At the MACE-MPA-0 (machine-learned potential) level, ordered TiTaSi0.25Ge0.75 (space group Amm2) ((100)-plane biaxial strain: +2.4%) shows a cell volume per atom of 18 Å³ per atom.